HgLi2SiSe4 in I-42m by WC -> lowest optical phonon at the zone centre (negative if imaginary) 31.37 cm⁻¹